{"compound": "monolayer antimonene on VTe2", "method": "r2SCAN+rVV10 with HSE06 band edges", "remark": "this method failed a lab check: a barrier's change between two contacts, against spectra", "n-type SBH [eV]": 1.24, "p-type SBH [eV]": 0.231}